DFT results

Q: What does r2SCAN+U shifted to the HSE06 gap give for Li2VF5 in C2/c, #15?
A: The RI at 589 nm (9° from the c axis) is 1.46, the refractive index at 589 nm nearly parallel to a* is 1.51 and the index of refraction for b-polarized light (589 nm) is 1.51.

Q: What does r2SCAN shifted to the HSE06 gap give for RaLa2H8 in Immm, #71?
A: The refractive index along the a axis at 589 nm is 2.53, the index of refraction for b-polarized light (589 nm) is 2.66 and the refractive index n in the crystallographic c direction at λ = 589 nm is 2.49.

Task: estimate the r2SCAN shifted to the HSE06 gap result for Ca2AlO3F in P4/nmm, #129.
Answer: n_o(589 nm) 1.73 and refractive index n in the crystallographic c direction at λ = 589 nm 1.76

Task: estimate the r2SCAN+rVV10 shifted to the HSE06 gap result for K4AuI3 in Cmmm, #65.
Answer: refractive index along the a axis at 589 nm 1.91, index of refraction for b-polarized light (589 nm) 1.91 and refractive index n in the crystallographic c direction at λ = 589 nm 1.92

Q: What does r2SCAN+rVV10 shifted to the HSE06 gap give for K3SmAc2Te6 in C2/m, #12?
A: The RI at 589 nm (34° from the c axis) is 2.49, the index of refraction for b-polarized light (589 nm) is 2.72 and the n(589 nm) at 50° from the a axis is 2.72.

Q: What does r2SCAN shifted to the HSE06 gap give for AuCrSe4 in P2/m, #10?
A: The n(589 nm) at 26° from the a axis is 3.88, the RI at 589 nm (24° from the c axis) is 4.78 and the index of refraction for b-polarized light (589 nm) is 5.39.

Q: What does r2SCAN shifted to the HSE06 gap give for Ba4Ru3PoO12 in C2/m, #12?
A: The RI at 589 nm (54° from the c axis) is 2.19, the index of refraction for b-polarized light (589 nm) is 2.17 and the n(589 nm) at 36° from the a axis is 2.35.

Task: estimate the r2SCAN+rVV10 shifted to the HSE06 gap result for C14H11DyN2O11 in P-1, #2.
Answer: RI at 589 nm (22° from the c axis) 1.56, n(589 nm) at 22° from the a axis 1.93 and index of refraction at 589 nm along a principal axis tilted 30° from b 2.03

Task: estimate the r2SCAN+U shifted to the HSE06 gap result for PbMo(BO3)2 in R-3, #148.
Answer: n_o(589 nm) 2.20 and refractive index n in the crystallographic c direction at λ = 589 nm 2.11

Q: What does r2SCAN+U shifted to the HSE06 gap give for MnSe2O5 in C2/c, #15?
A: The n(589 nm, E ⊥ ab) is 1.83, the index of refraction for b-polarized light (589 nm) is 2.04 and the refractive index along the a axis at 589 nm is 2.09.

Q: What does r2SCAN+rVV10 shifted to the HSE06 gap give for CuScSnTe3 in Cmcm, #63?
A: The refractive index along the a axis at 589 nm is 6.01, the index of refraction for b-polarized light (589 nm) is 5.59 and the refractive index n in the crystallographic c direction at λ = 589 nm is 5.27.

Task: estimate the r2SCAN+rVV10 shifted to the HSE06 gap result for TcPoF6 in C2/m, #12.
Answer: n(589 nm) at 31° from the a axis 1.85, RI at 589 nm (11° from the c axis) 2.25 and index of refraction for b-polarized light (589 nm) 2.41